With SevenNet-l3i5+D3(BJ) (machine-learned potential), we obtain for Zn7HgS6Se2 (#8) an E_form of -0.72 eV atom⁻¹. With DFT (LDA), we obtain for wurtzite indium monoantimonide an E_form of -0.10 eV atom⁻¹. When InSb (zincblende, F-43m) is measured, the formation enthalpy is -30.5 kJ/mol (300 K). Calculations on ordered Ge0.25Si0.75O2 (#12) with DFT (LDA) (remark: doubtful: it includes the strain energy of another functional's geometry) yield an E_form of -2.88 eV atom⁻¹. Calculations on ZnCdMg2O4 (#25) with DFT-PBEsol yield an E_form of -1.93 eV atom⁻¹. With WC, we obtain for CoAuLa2Sb4 (#115) (remark: doubtful: it includes the strain energy of another functional's geometry) an E_form of -0.61 eV atom⁻¹. Calculations on Co2PdNi (Cmmm) with MACE-MPA-0 (machine-learned potential) yield an E_form of 0.08 eV atom⁻¹. Calculations on Pb2Si3C3Sn2 (R3m) with DFT-PBE yield an E_form of 0.65 eV atom⁻¹. Calculations on rutile hafnium(IV) oxide with PW91 yield an E_form of -3.64 eV atom⁻¹. Experiment gives HfO2 (monoclinic, P21/c) a formation enthalpy of -1144.7 kJ/mol (298 K).